Calculated properties

PET-OMAD-S (machine-learned potential) run on AgRhGeS4 (space group Imma) (remark: without LO-TO splitting) finished: highest zone-center phonon = 406 cm⁻¹
GFN1-xTB (tight binding) run on Si2CGe (space group P6_3mc), -2.25% biaxial strain in the (0001) plane finished: density of states within about 0.2 eV of the Fermi level = 0.092 states/eV per atom, energy relative to the unstrained cell = 12.61 meV/atom, mean in-plane stress, positive in tension = -5.394 GPa
DFT-PBEsol run on NiCu (space group Pmma), on the lattice of PtCu finished: density of states within about 0.2 eV of the Fermi level = 1.591 states/eV per atom, mean Fermi velocity = 1.619 10⁵ m/s, spin polarisation near the Fermi level = -64.50 %, largest spin moment on one atom = 0.350 μB
rVV10 run on SnSe (space group Fmm2), at 3 GPa finished: longest distance from Se to its first shell of neighbours = 2.992 Å, change in volume = -8.130 %